First-principles data

Task: estimate the DFT (PBEsol) result for the (001) surface of Mo$_2$Rh$_2$Pt$_5$ (C2/m) (15.6 Å film).
Answer: surface energy per unit area 3.2 J/m2

Task: estimate the r2SCAN meta-GGA result for the (11$\bar{2}$0) surface of Mg$_4$Au$_3$Cu (R$\bar{3}$m) (9.1 Å film).
Answer: surface energy per unit area 1.0 J/m2

Task: estimate the r²SCAN+SOC result for the (100) surface of Ca$_2$MgSbBi (Cmc2$_1$) (9.4 Å film) (remark: doubtful: it includes the strain energy of another functional's geometry).
Answer: surface energy per unit area 0.8 J/m2

Task: estimate the HSE06 hybrid DFT result for the (10$\bar{1}$0) surface of ScAuIn (P6$_3$/mmc) (16.5 Å film) (remark: doubtful: it includes the strain energy of another functional's geometry).
Answer: surface energy per unit area 1.3 J/m2

Q: What does HISS give for the (100) surface of Rb$_2$TiCl$_4$Br$_2$ (I4/mmm) (7.1 Å film) (remark: doubtful: it includes the strain energy of another functional's geometry)?
A: The surface energy per unit area is 0.1 J/m2.

Q: What does DFT (PBEsol) give for the (100) surface of Ru$_3$RhAl$_4$ (I4/mmm) (10.5 Å film)?
A: The surface energy per unit area is 2.5 J/m2.

Task: estimate the HSE06 hybrid DFT result for the (001) surface of La3Pt2Si4 (C2/m) (8.3 Å film) (remark: doubtful: it includes the strain energy of another functional's geometry).
Answer: surface energy per unit area 1.2 J/m2

Task: estimate the PET-OMat-S (machine-learned potential) result for the (110) surface of Pd$_3$AuZn$_4$ (P4/mmm) (10.2 Å film).
Answer: surface energy per unit area 1.1 J/m2

Task: estimate the DFT (PBEsol) result for the (010) surface of Ag$_2$InSe$_2$S (Cc) (18.7 Å film).
Answer: surface energy per unit area 0.4 J/m2

Task: estimate the r2SCAN meta-GGA result for the (010) surface of laurionite-type HPbOI (8.3 Å film).
Answer: surface energy per unit area 0.2 J/m2

Q: What does DFT-LDA give for the (10$\bar{1}$0) surface of Ni$_2$CuIn$_2$ (P$\bar{3}$m1) (14.3 Å film) (remark: doubtful: it includes the strain energy of another functional's geometry)?
A: The surface energy per unit area is 1.8 J/m2.

Task: estimate the MACE-MPA-0 (machine-learned potential) result for the (010) surface of KTlO (C2/m) (3.6 Å film) (remark: doubtful).
Answer: surface energy per unit area 0.3 J/m2